compound, symmetry, case, method, remark, result
D019 Al3Y, P63/mmc, "averaged over orientations, single crystal with fully diffuse surfaces", r²SCAN + a Boltzmann size-effect model, not checked against measurements; its bulk resistivity comes from a calculation that missed its lab check, "ρ(295 K) of a square wire, w = h = 5 nm 62.0 uOhm cm; ρ(295 K) of a square wire, w = h = 10 nm 39.9 uOhm cm; ρ(295 K) of a square wire, w = h = 20 nm 28.7 uOhm cm; ρ(295 K) of a square wire, w = h = 50 nm 22.1 uOhm cm"
the gas-phase dissociative ionization e⁻ + CF2Cl → CFCl + F⁺ + 2 e⁻, -, -, B2GP-PLYP-D3(BJ)//ωB97X-D3(BJ), not checked against measurements, "Eth (thermochemical, 0 K) 21.38 eV"
3C-SiC, -, "Al-on-C substitution (Al_C), +1 charge state with 2 unpaired e⁻, excluding scattering by free carriers", r²SCAN + T-matrix and Boltzmann transport, "this method missed its lab check on dopants that give free carriers; the defect's scattering is probably a little low; leaves out scattering by the defect's spin or reorientation; may not be converged in the phonon mesh; rough, as its electronic state depends on the k-points", lattice thermal conductivity (LTC) with 1 × 10^17 defects/cm^3 at T = 300 K 501 W m-1 K-1; lattice component of the thermal conductivity at 300 K with 1 × 10¹⁸ defects per cm³ 470 W m-1 K-1; phonon thermal conductivity at 300 K and a defect density of 1 × 10¹⁹ cm⁻³ 357 W m-1 K-1; lattice heat conductivity for 1 × 10²⁰ defects per cubic centimetre at 300 K 187 W m-1 K-1
acac adlayer on mixed Al/Co-terminated CoAl(110), -, "1.6 nm² cell, acac: acetylacetonate", rev-vdW-DF2, not checked against measurements; at best metastable in rev-vdW-DF2, "average formation energy ΔE_form per adsorbed species at 2.5 adsorbates/nm², with gaseous CH4, H2O and H2 as references 3.67 eV"
the gas-phase reaction CrO2Cl2 + H2O → CrO2Cl(OH) + HCl, -, -, transition-state theory on r²SCAN-D4//PBE0-D3(BJ), not checked against measurements; the barrier from the reactants' complex may be much higher, log10 of the pseudo-first-order rate constant in s⁻¹ at 100 Pa of co-reactant and 200 °C -4.5; log10 of the pseudo-first-order rate constant in s⁻¹ at 100 Pa of co-reactant and 300 °C -3.2; log10 of the pseudo-first-order rate constant in s⁻¹ at 100 Pa of co-reactant and 400 °C -2.3
a-InGaZnO (In:Ga:Zn = 1:2:1), -, "O atom (neighbours Ga at 1.85 Å (which has 4 O), Ga at 1.86 Å (4 O), Ga at 2.01 Å (6 O)), non-defective cell, melt-quench realization 3, spectrum broadened by 1 eV, photon energies calibrated using the experimental ZnO peak", r²SCAN with a full core hole, not checked against measurements; a learned potential made the glass, O K-edge σ_abs at peak 1 of 2 1.32 Mb; peak absorption cross section at the oxygen K edge (2nd peak out of 2) 0.60 Mb
dissociative ionization of gas-phase MoCl4 by electron impact to give MoCl3⁺ + Cl + 2e⁻, -, -, ωB97M-V//ωB97X-D3(BJ), not checked against measurements, "Eth (thermochemical, 0 K) 12.41 eV"
Sr in place of Hf at the 180° domain wall on (100) in polar orthorhombic (Pca21) Hf0.5Zr0.5O2, -, "with the tetragonal pattern reversed and the polar layers in register, cations ordered in planes that alternate along c, charge -2, defect at (0, 0, 0) of the non-polar parent's cell, one defect per 51 Å² of wall", r²SCAN+rVV10, "not checked against measurements; uncorrected for its images' field, which can attract the wall", "binding energy between defect and domain wall, Eb > 0 for attraction 0.271 eV; absolute value of the defect energy difference between the two domains 0.006 eV"
Si(001)-2×1 surface without adsorbates, -, "band of the As-H stretch of AsH2 bonded to Si (2 modes per cell) at the reacting site after the step AsH3(g) → AsH2* + H* (at the two atoms of one dimer (bare Si and bare Si)), 2.4 nm² surface cell", rev-vdW-DF2, the product may have lower forms, intensity-weighted average harmonic wavenumber 2045 cm-1
(001) silicon with HfO2 over an interlayer of SiO2, -, Si atom (bonded to 3 Si at 2.35 to 2.42 Å; 0.0 Å from the defect's centre; 0.4 Å into the Si from the Si/SiO2 interface at the channel's lower face) at a Si dangling bond (backed by three Si) (charge -1; 0.4 Å into the Si from the Si/SiO2 interface at the channel's lower face) in a stack, r²SCAN ΔSCF on HSE06 geometries, atoms' shifts narrowly missed their lab check; one small model of the interface; the frozen core made Si's shifts 12% too large in test molecules, Si 2p binding energy minus its mean over interior atoms of the silicon without the defect -1.38 eV
amorphous In-Ga-Zn oxide (In:Ga:Zn = 3:2:1), -, "O atom (bonded to 1 In, 2 Ga and 1 Zn; 3.50 Å from the defect) at interstitial H (charge -1; as a hydroxyl; nearest metals Ga at 2.4 Å, In at 2.8 Å, In at 2.9 Å, In at 3.1 Å and Ga at 3.1 Å)", r²SCAN, "not checked against measurements; a learned potential made the glass; metals trap two of the electrons, and in HSE06 such forms are almost never as stable as charge +1; includes a lasting rearrangement of the glass; without the cell's charged background, about 0.2 eV higher per unit of positive charge; with the core hole its sign may differ", "initial-state oxygen 1s core-electron binding energy minus its mean value in the film without defects 0.58 eV; O 1s binding energy shift without final-state effects, relative to the same atom in the absence of the defect -0.03 eV"
bare Cu(111), -, "band of the bend of NH bonded to C and two Cu (the 2nd highest in wavenumber of 4 such; one mode per cell) at the reacting site after the step aniline → NHPh* + H* (aniline dissociates at a bond to H), 0.9 nm² cell", GGA-PBEsol, such values missed their lab check in r2SCAN+rVV10; the product may have lower forms, harmonic vibrational wavenumber ν̃ 564 cm-1
"the aqueous conversion of [Pb(OH)2(H2O)2] (distorted seesaw, singlet) to [Pb(OH)2(H2O)] (trigonal pyramidal, singlet)", -, balanced by liquid water, ωB97M-V/SMD//B3LYP-D4 with no outer waters, not checked against measurements, standard-state Gibbs free energy change (25 °C) -6.3 kJ mol⁻¹
monoclinic InGaZnO4, P2/m, "In monovacancy (V_In), cations ordered, In site, first shell of 6 O with mean distance 2.19 Å, m_tot = 2 μB at q = -1 and 1 μB at q = -2", DD-r²SCAN, one charge is never the lowest (negative U); such values missed their lab check, "photon energy of vertical emission on electron capture at charge -1, if radiative 0.81 eV; optical ionization energy (vertical) for electron detrapping from charge -2 3.28 eV; vertical emission energy for radiative hole capture at charge state -2 0.80 eV; optical ionization energy (vertical) for hole detrapping from charge -1 3.27 eV"
Rb + Ir system (two neutral atoms in free space), -, "lowest-lying state found, central collision (b = 0), energy in the centre-of-mass frame", scalar-relativistic PBE0, "not checked against measurements; lacks spin-orbit coupling, which matters here", r_min(E = 1 eV) 1.987 Å; r_min(E = 3 eV) 1.840 Å; r_min(E = 10 eV) 1.641 Å; r_min(E = 30 eV) 1.430 Å; r_min(E = 100 eV) 1.175 Å
the reaction CH2NH* → CH2* + NH* on Si/Ti-terminated C54-TiSi2(131) (axes a < b < c), -, -, harmonic transition-state theory on rev-vdW-DF2, this method missed its lab check on barriers, log10 of the forward rate constant in s⁻¹ at 200 °C 2.7; log10 of the forward rate constant in s⁻¹ at 300 °C 4.7; log10 of the forward rate constant in s⁻¹ at 400 °C 6.2; log10 of the backward rate constant in site⁻¹ s⁻¹ at 300 °C and unit coverages -5.9; log10 of the reactive sticking coefficient at 300 °C 0.0
entrance-channel complex of the gas-phase Co(CH2CHCH2)(CO)3 + Zn(C2H5)2 → Co(C2H5)(CO)3 + Zn(CH2CHCH2)(C2H5) exchange reaction, -, spin-zero state, r²SCAN-D4//ωB97X-D3(BJ), not checked against measurements, ΔH_298 with respect to the isolated reactants 19.4 kJ mol⁻¹
SiO2(101) surface (α-cristobalite) bearing 4.9 OH/nm² as single silanols, -, "reaction O-H* + SiH(NMe2)3 → O-SiH(NMe2)2* + HNMe2 (first ligand exchange), 1.63 nm² supercell", r²SCAN+rVV10, -, transition-state Bader charge of the reacting O atom -1.60 e; transition-state Bader charge of the reacting H atom 0.45 e; transition-state Bader charge of the reacting Si atom 3.08 e; transition-state Bader charge of the reacting N atom -1.31 e
monoclinic HfO2, P2_1/c, "Ru interstitial (Ru_i), spin magnetic moments of 2 and 1 μB in charge states +2 and +1, respectively", HISS, the spin is unsure; such values missed their lab check, "E_rel (q = +2, from the q = +1 geometry) 0.94 eV; Huang–Rhys factor S for relaxation in charge state +2 from the geometry of charge state +1 19; ħΩ (charge +2, +2/+1 configuration coordinate) 42 meV; E_rel (q = +1, from the q = +2 geometry) 0.93 eV; Huang–Rhys factor S for relaxation in charge state +1 from the geometry of charge state +2 19; ħΩ (charge +1, +2/+1 configuration coordinate) 41 meV"
gas-phase dissociative electron attachment e⁻ + Htfac → tfac⁻ + H, -, "parent molecule: trifluoroacetylacetone (enol), tfac: the neutral radical of the trifluoroacetylacetonato ligand", B2GP-PLYP-D3(BJ)//ωB97X-D3(BJ), not checked against measurements, "Eth (thermochemical, 0 K) 0.53 eV"
HfSiO4, I41/amd, "vacancy of O next to interstitial H, charge -2, spin 1/2, about C1 symmetry, nucleus: Si with 3 O at 1.70 to 1.72 Å, 2.7 Å from the atom with the most spin", r²SCAN on HSE06 geometries, -, integrated spin magnetization in the atom's Voronoi volume 0.087 electrons
cubic In2O3, -, "Sb-on-In substitution (Sb_In), lattice site of multiplicity 8 and Wyckoff letter a, bonded to 6 O, bond lengths averaging 2.18 Å", r²SCAN with HSE06 band edges, a further charge may be stable, highest stable charge state 2 e; q_min (lowest stable charge state) 0.00 e
"bare silicon (001) wafer surface, 2×1 reconstructed", -, "reaction BH3(g) → BH2* + H* (dissociative adsorption) at neighbouring atoms of two dimers in one row (bare Ge and bare Ge), 2.36 nm² supercell", RPBE//r²SCAN+rVV10, r2SCAN+rVV10 missed its lab check on barriers; a higher saddle may lie on the way, activation energy from the adsorbed state 1.06 eV; relative energy of the transition state (zero = separated reactants) -0.25 eV; reverse barrier 0.27 eV
amorphous sp²-BN, -, "one HF molecule, most favorable site in one cell, center to nearest glass atom 2.47 Å before insertion, shortest contact after insertion 1.52 Å for H–N", rev-vdW-DF2 on r²SCAN+rVV10 geometries, "not checked against measurements; the glass is a bond-switching model; for the intact gas, which may also react with the glass", "binding energy of the dissolved species in the host (free gas as zero, negative if bound) -0.56 eV"
an isolated pair of neutral O and K atoms, -, "lowest electronic state found, positive if the K end is positive", scalar-relativistic r²SCAN, -, dipole moment at R = 0.8 Å -0.09 D; dipole moment at R = 0.9 Å 0.39 D; dipole moment at R = 1 Å 0.85 D; dipole moment at R = 1.1 Å 1.05 D; dipole moment at R = 1.2 Å 1.39 D; dipole moment at R = 1.3 Å 2.22 D
"w-AlN with 8.33% La on the cation sublattice, ordered as complete columns parallel to c", -, fully relaxed Al44La4N48 supercell, r²SCAN+rVV10, -, average Z*_Born(Al) for directions perpendicular to c 2.57 e; mean BEC of Al along c 2.64 e; average Z*_Born(La) for directions perpendicular to c 3.88 e; mean BEC of La along c 4.21 e; average Z*_Born(N) for directions perpendicular to c -2.68 e; mean BEC of N along c -2.77 e
tetragonal Lu2Au2In, P4/mbm, r2SCAN lattice parameters and atomic positions, HSE06 + Boltzmann transport with a constant mean free path, not checked against measurements, three-axis-averaged transverse orbital Δρ/ρ(0) at Bℓ = 100 T nm (ℓ the mean free path) 3.0 %; three-axis-averaged transverse orbital Δρ/ρ(0) at Bℓ = 1000 T nm (ℓ the mean free path) 61 %; orbital Δρ∥/ρ0 averaged over three axes at Bℓ = 100 T·nm 2.2 %; orbital Δρ∥/ρ0 averaged over three axes at Bℓ = 1000 T·nm 29 %
rutile GeO2, P42/mnm, "S on O's site, neutral, 1e20 defects/cm³", r²SCAN + T-matrix and Boltzmann transport, this method missed its lab check, mean inverse phonon lifetime at 1.5 THz from the defect mass difference alone 0.0076 ns⁻¹; mean inverse phonon lifetime at 2 THz from the defect mass difference alone 0.024 ns⁻¹; mean inverse phonon lifetime at 3 THz from the defect mass difference alone 0.12 ns⁻¹; mean inverse phonon lifetime at 4 THz from the defect mass difference alone 0.40 ns⁻¹; mean inverse phonon lifetime at 6 THz from the defect mass difference alone 8.2 ns⁻¹; mean inverse phonon lifetime at 8 THz from the defect mass difference alone 25 ns⁻¹
clean W(110), -, "MoCl5 adsorbed on a full inhibitor layer of p-toluidine (bound by toluidine → C7H8N* + ½ H2; 2.0 per nm²), less one molecule per cell,, surface cell area 1.48 nm²", rev-vdW-DF2//r²SCAN+rVV10, not checked against measurements, E_ads of the molecule (negative = bound) -7.07 eV
gas-phase reaction C2H5I⁻ (weakly bound complex) → CH2ICH2 + H⁻, -, parent molecule: iodoethane, ωB97M-V//ωB97X-D3(BJ), not checked against measurements, dissociation energy at 0 K 4.11 eV
wurtzite AlN, P6_3mc, "C-on-N substitution next to a B-on-Al substitution (C_N–B_Al), charge -1, atom: B with 1 C at 1.63 Å and 3 N at 1.69 to 1.74 Å, part of the defect", HSE06 ΔSCF on r²SCAN geometries, "such values missed their lab check, which had only other elements", B 1s core-level binding energy shift relative to substitutional B on the Al site in charge state 0 -1.45 eV
amorphous TiO2 (4.1 OH/nm²) after the reaction O-H* + Ru(PhEt)(Et-chd) → O-Ru(PhEt)(Et-chd·H)*, -, "H2 adsorbed, surface cell area 1.46 nm²", optB88-vdW//r²SCAN+rVV10, not checked against measurements; one patch of a glass that a learned potential made; the precursor's own reaction is doubtful, E_ads of the molecule (negative = bound) -0.13 eV